DFT results

r²SCAN + spin-orbit coupling predicts that valence-band holes in KCl has a S (300 K, doping 1e+18 cm⁻³) of 694 μV/K, a S (300 K, doping 1e+19 cm⁻³) of 496 μV/K, a S (300 K, doping 1e+20 cm⁻³) of 302 μV/K and a S (300 K, doping 1e+21 cm⁻³) of 138 μV/K. r²SCAN + spin-orbit coupling predicts that valence-band holes in ZnS (space group P3m1) has a S (300 K, doping 1e+20 cm⁻³) of 184 μV/K and a S (300 K, doping 1e+21 cm⁻³) of 64 μV/K.